DFT results

harmonic transition-state theory on rev-vdW-DF2 run on SiH4(ads) → SiH3(ads) + H(ads) on the Mo(321) surface (remark: this method missed its lab check on barriers; the path may rise further; it probably has a faster way to split; only an estimate, as no saddle converged; a reactant or product has no intact minimum) finished: log10 of the reverse reaction rate per site in s⁻¹ at unit coverages and 300 °C = 3.2